| compound | symmetry | method | remark | formation energy [eV/atom] |
|---|---|---|---|---|
| AgTlSnF6 | No. 149 | LAK | doubtful: it includes the strain energy of another functional's geometry | -2.44 |
| K2SnSTe2 | No. 156 | optB88-vdW | - | -0.70 |
| aluminum monotelluride (AlTe) | No. 194 | rev-vdW-DF2 | - | -0.23 |
| VFeCoZn | No. 216 | PBEsol | - | -0.18 |